{"formula": "amorphous Ga-Zn-O with Ga:Zn = 1:5", "case": "Ga atom (with a share of the trapped electrons; neighbours O at 1.93, 1.96 and 2.03 Å; nearest metal Zn at 2.43 Å; 2.77 Å from the defect) at interstitial H (charge -1; as a hydroxyl; nearest metals Zn at 2.4 Å, Zn at 2.6 Å, Zn at 2.7 Å, Zn at 2.7 Å and Zn at 2.7 Å)", "xc": "HSE06 ΔSCF on r2SCAN geometries", "remark": "not checked against measurements; a learned potential made the glass; metals trap two of the electrons, and in HSE06 such forms are almost never as stable as charge +1; includes a lasting rearrangement of the glass; without the cell's charged background, about 0.2 eV higher per unit of positive charge", "Ga 2p BE shift vs. mean Ga BE of the defect-free film [eV]": -0.35}
{"formula": "amorphous 2:1:1 indium-gallium-zinc oxide", "case": "random atom, defect-free", "xc": "LAK ΔSCF on r2SCAN geometries", "remark": "not checked against measurements; a learned potential made the glass", "average Ga 2p chemical shift from the mean gallium binding energy in the defect-free film (16 sites) [eV]": -0.07, "Eb(Ga 2p, lowest of 16 sites) − Eb(Ga 2p, defect-free film mean) [eV]": -0.48, "Ga 2p BE shift vs. the defect-free film's Ga mean (highest of 16 sites) [eV]": 0.44, "1σ scatter in ΔEB(Ga 2p) over 16 sites [eV]": 0.25, "avg. ΔBE(Ga 2p) (10 sites bonded to 4 O, vs. mean Ga BE of the defect-free film) [eV]": -0.09}
{"formula": "Al0.25Ga0.75N(0001)–Al2O3 interface structure", "case": "Ga atom (bonded to 3 N at 1.95 to 1.97 Å; 1.9 Å from the defect's centre; 3.5 Å into the Al0.25Ga0.75N from the interface at the Ga face (0001) of Al0.25Ga0.75N) at an N vacancy (charge +1; 4.0 Å into the Al0.25Ga0.75N from the interface at the Ga face (0001) of Al0.25Ga0.75N) in a stack", "xc": "r2SCAN ΔSCF on HSE06 geometries", "remark": "atoms' shifts narrowly missed their lab check; one small model of the interface; the glass has partly ordered", "Ga 2p core-level shift relative to the same atom in the defect-free structure [eV]": 0.40}
{"formula": "amorphous Ga-Zn-O with Ga:Zn = 5:1", "case": "Ga atom (neighbours O at 1.83, 1.84, 1.85 and 1.88 Å; nearest metal Ga at 2.96 Å; 2.44 Å from the defect) at interstitial H (charge +1; as a hydroxyl; nearest metals Ga at 2.4 Å, Ga at 2.4 Å, Ga at 2.8 Å, Zn at 2.9 Å and Ga at 3.0 Å)", "xc": "r2SCAN ΔSCF", "remark": "not checked against measurements; a learned potential made the glass; without the cell's charged background, about 0.2 eV higher per unit of positive charge", "Ga 2p BE shift vs. mean Ga BE of the defect-free film [eV]": 0.56}
{"formula": "bilayer of a-HfO2 on top of a-InGaZn4O7", "case": "Ga atom (bonded to 3 O at 1.81 to 2.21 Å and 1 N at 1.83 Å; bonded to the added N; 0.2 Å into the amorphous InGaZn4O7 from the interface) at an O vacancy with 2 N in place of 2 O beside it (charge +6; 1.3 Å into the amorphous InGaZn4O7 from the interface) in a stack", "xc": "PBEsol ΔSCF on HSE06 geometries", "remark": "atoms' shifts narrowly missed their lab check; one small model of the interface; includes a wider rearrangement of the stack; an unsure alignment; atoms move off their sites; the defect has rebonded away from its first site", "Ga 2p core-electron binding energy shift (ΔCEBE), zeroed at the interior average of the amorphous InGaZn4O7 film without the defect [eV]": 0.60, "ΔE_init(Ga 2p) relative to the mean binding energy inside defect-free a-InGaZn4O7 [eV]": 1.09, "Ga 2p CLS, screening part (ref. mean line inside defect-free a-InGaZn4O7) [eV]": -0.49}
{"formula": "amorphous 1:2:1 indium-gallium-zinc oxide", "case": "Ga atom (neighbours O at 1.89, 1.95, 1.99 and 2.00 Å; H at 1.61 Å; nearest metal Zn at 3.04 Å; 1.61 Å from the defect) at interstitial H (charge -1; as H on metal; nearest metals Ga at 1.6 Å, Ga at 2.7 Å, Zn at 2.7 Å, Zn at 3.0 Å and Zn at 3.3 Å)", "xc": "r2SCAN ΔSCF", "remark": "not checked against measurements; a learned potential made the glass; usually not the lowest form at this charge; without the cell's charged background, about 0.2 eV higher per unit of positive charge", "Ga 2p BE shift vs. mean Ga BE of the defect-free film [eV]": -0.74}
{"formula": "amorphous In-Ga-O with In:Ga = 1:1", "case": "Ga atom (neighbours O at 1.81, 1.83, 1.83 and 1.84 Å; nearest metal Ga at 3.10 Å; 2.43 Å from the defect) at interstitial H (charge +1; as a hydroxyl; nearest metals Ga at 2.4 Å, Ga at 2.5 Å, In at 2.6 Å, In at 2.6 Å and In at 2.7 Å)", "xc": "r2SCAN ΔSCF", "remark": "not checked against measurements; a learned potential made the glass; without the cell's charged background, about 0.2 eV higher per unit of positive charge", "Ga 2p BE shift vs. mean Ga BE of the defect-free film [eV]": 0.22}
{"formula": "amorphous In-Ga-Zn oxide (In:Ga:Zn = 3:2:1)", "case": "Ga atom (neighbours O at 1.80, 1.82, 1.88 and 1.95 Å; nearest metal In at 2.98 Å; 2.46 Å from the defect) at interstitial H (charge +1; as a hydroxyl; nearest metals Ga at 2.5 Å, In at 2.6 Å, In at 2.7 Å, In at 2.8 Å and In at 2.8 Å)", "xc": "LAK ΔSCF on r2SCAN geometries", "remark": "not checked against measurements; a learned potential made the glass; without the cell's charged background, about 0.2 eV higher per unit of positive charge", "Ga 2p BE shift vs. mean Ga BE of the defect-free film [eV]": 0.37}
{"formula": "amorphous In-Ga-O with In:Ga = 3:1", "case": "metal atom (of those within 4 Å) whose 1s level changes most at interstitial H (charge +1)", "xc": "HSE06 ΔSCF on r2SCAN geometries", "remark": "not checked against measurements; a learned potential made the glass; without the cell's charged background, about 0.2 eV higher per unit of positive charge; some sites aren't minima in HSE06; some sites include a lasting rearrangement of the glass", "Ga 2p BE shift vs. the defect-free film's Ga mean (average of 8 Ga sites) [eV]": 0.24, "lowest Ga 2p binding energy shift among 8 Ga sites with respect to the Ga average in the defect-free film [eV]": 0.01, "Eb(Ga 2p, highest of 8 Ga sites) − Eb(Ga 2p, defect-free film mean) [eV]": 0.75, "avg. ΔBE(Ga 2p) (4 sites bonded to 4 O, vs. mean Ga BE of the defect-free film) [eV]": 0.31, "avg. ΔBE(Ga 2p) (3 sites bonded to 5 O, vs. mean Ga BE of the defect-free film) [eV]": 0.19}
{"formula": "amorphous 2:3:1 indium-gallium-zinc oxide", "case": "Ga atom (neighbours O at 1.87, 1.92, 2.02 and 2.12 Å; H at 1.63 Å; nearest metal In at 3.02 Å; 1.63 Å from the defect) at an O vacancy holding one H (charge +1; as H on metal; the missing O was bonded to 1 In and 2 Ga; nearest metals Ga at 1.6 Å, In at 2.5 Å, Ga at 2.8 Å, Ga at 2.8 Å and In at 3.2 Å)", "xc": "HSE06 ΔSCF on r2SCAN geometries", "remark": "not checked against measurements; a learned potential made the glass; includes a lasting rearrangement of the glass; without the cell's charged background, about 0.2 eV higher per unit of positive charge", "Ga 2p BE shift vs. mean Ga BE of the defect-free film [eV]": 0.09}
{"formula": "gallium(III) nitride (GaN)", "case": "S-Mg pair (S_N–Mg_Ga), charge 0, atom: Ga with 3 N at 1.91 to 1.92 Å and 1 S at 2.23 Å, 2.2 Å from the defect", "xc": "HSE06 ΔSCF on r2SCAN geometries", "remark": "such values missed their lab check, which had only other elements", "Ga 2p core-level shift relative to the perfect crystal [eV]": 0.34}
{"formula": "amorphous 1:3:6 indium-gallium-zinc oxide", "case": "Ga atom (neighbours O at 1.79, 1.83, 1.89 and 1.93 Å; nearest metal Zn at 3.16 Å; 2.5 Å from the defect) at interstitial H (charge +1; as a hydroxyl; nearest metals Ga at 2.5 Å, Zn at 2.6 Å, In at 3.0 Å, Zn at 3.0 Å and Zn at 3.1 Å)", "xc": "LAK ΔSCF on r2SCAN geometries", "remark": "not checked against measurements; a learned potential made the glass; without the cell's charged background, about 0.2 eV higher per unit of positive charge", "Ga 2p BE shift vs. mean Ga BE of the defect-free film [eV]": 0.46}
{"formula": "amorphous In-Ga-Zn oxide (In:Ga:Zn = 5:1:3)", "case": "Ga atom (neighbours O at 1.81, 1.87, 1.87, 2.01 and 2.20 Å; nearest metal Zn at 2.82 Å), defect-free, quenched sample 6", "xc": "r2SCAN ΔSCF", "remark": "not checked against measurements; a learned potential made the glass", "Ga 2p BE shift vs. mean Ga BE of the defect-free film [eV]": -0.11}
{"formula": "amorphous 1:4:1 indium-gallium-zinc oxide", "case": "Ga atom (with a share of the trapped electrons; neighbours O at 1.89, 1.94 and 2.01 Å; nearest metal Ga at 2.56 Å; 1.5 Å from the defect) at an O vacancy holding one H (charge -1; as H on metal; the missing O was bonded to 3 Ga and 1 Zn; nearest metals Ga at 1.5 Å, Ga at 1.8 Å, Zn at 2.2 Å, Ga at 2.4 Å and Zn at 3.4 Å)", "xc": "r2SCAN ΔSCF", "remark": "not checked against measurements; a learned potential made the glass; it may ionize in a larger cell; metals trap two of the electrons, and in HSE06 such forms are almost never as stable as charge +1; without the cell's charged background, about 0.2 eV higher per unit of positive charge", "Ga 2p BE shift vs. mean Ga BE of the defect-free film [eV]": -0.77}
{"formula": "GaN(1-100)–SiO2 interface structure", "case": "Ga atom (bonded to 3 N at 1.97 to 2.07 Å and 1 Ga at 2.65 Å; 1.9 Å from the defect's centre; 4.5 Å into the GaN from the interface) (the higher in binding energy of 2 such) at an N vacancy (charge -1; 3.4 Å into the GaN from the interface) in a stack", "xc": "PBEsol ΔSCF on HSE06 geometries", "remark": "atoms' shifts narrowly missed their lab check; one small model of the interface", "Ga 2p core-level shift (CLS) from the mean binding energy inside the GaN in the absence of the defect [eV]": -0.83, "Ga 2p core-level shift in the initial-state approximation, relative to the average for atoms inside the GaN in the absence of the defect [eV]": -0.40, "Ga 2p CLS, final-state term (zero at the mean line inside defect-free GaN) [eV]": -0.43}
{"formula": "4H-carborundum", "case": "O-Ga pair (O_i–Ga_Si), 4H polytype, charge +1, on the Si site with 4 C at 1.88 to 1.89 Å and the C site with 4 Si at 1.88 to 1.90 Å, atom: Ga with 3 C at 1.93 to 1.97 Å and 1 O at 2.08 Å, part of the defect", "xc": "HSE06 ΔSCF on r2SCAN geometries", "remark": "such values missed their lab check, which had only other elements", "Ga 2p XPS chemical shift vs. Ga on the Si site (q = -1) [eV]": 1.80}